Computed values

Q: What does r2SCAN-D4//ωB97X-D3(BJ) give for the gas-phase dissociation Ni(CO)3(NMe3) → Ni(CO)2(NMe3) + CO (remark: not checked against measurements)?
A: The bond dissociation energy at 0 K is 1.42 eV.

Task: estimate the ωB97M-V//ωB97X-D3(BJ) result for the gas-phase dissociation BCl3(SMe2) → BCl3 + Me2S (remark: not checked against measurements).
Answer: bond dissociation energy at 0 K 0.65 eV

Q: What does r2SCAN-D4//ωB97X-D3(BJ) give for the gas-phase dissociation Rh(MeCp)(C4H6) → Rh(MeCp) + 1,3-C4H6 (ligand: butadiene) (remark: not checked against measurements)?
A: The bond dissociation energy at 0 K is 3.58 eV.

Q: What does PBE0-D3(BJ)//ωB97X-D3(BJ) give for the gas-phase dissociation Si(nBu)F3 → SiF3 + nBu (remark: not checked against measurements)?
A: The bond dissociation energy at 0 K is 4.05 eV.

Task: estimate the r2SCAN-D4//ωB97X-D3(BJ) result for the gas-phase dissociation Ru(CO)3(NCMe) → Ru(CO)3 + MeCN (NCMe: acetonitrile) (remark: not checked against measurements).
Answer: bond dissociation energy at 0 K 1.53 eV

Q: What does r2SCAN-D4//ωB97X-D3(BJ) give for the gas-phase dissociation IrMe(CO)4 → IrMe(CO)3 + CO (remark: not checked against measurements)?
A: The bond dissociation energy at 0 K is 1.15 eV.

Task: estimate the PBE0-D3(BJ)//ωB97X-D3(BJ) result for the gas-phase atomization of AuI to Au + I (remark: not checked against measurements; includes a large, rough spin-orbit shift).
Answer: bond dissociation energy at 0 K 2.34 eV

Q: What does CCSD(T)//ωB97X-D3(BJ) give for the gas-phase dissociation BH3(NHMe2) → BH2(NHMe2) + H (remark: not checked against measurements)?
A: The bond dissociation energy at 0 K is 4.32 eV.

Q: What does r2SCAN-D4//ωB97X-D3(BJ) give for the reaction GeBrI3(g) → GeI3(g) + Br(g) (remark: not checked against measurements)?
A: The bond dissociation energy at 0 K is 2.84 eV.

Q: What does ωB97M-V//ωB97X-D3(BJ) give for the gas-phase dissociation Pd(allyl)F → PdF + allyl (remark: not checked against measurements; unsure, as CCSD(T) disagrees)?
A: The bond dissociation energy at 0 K is 2.53 eV.

Q: What does ωB97M-V//ωB97X-D3(BJ) give for the reaction AgCl(CO)(g) → Ag(CO)(g) + Cl(g) (remark: not checked against measurements)?
A: The bond dissociation energy at 0 K is 4.27 eV.

Q: What does r2SCAN-D4//ωB97X-D3(BJ) give for the gas-phase dissociation isoprene → CH3CCH2 + C2H3 (parent molecule: 2-methyl-1,3-butadiene) (remark: not checked against measurements)?
A: The bond dissociation energy at 0 K is 4.44 eV.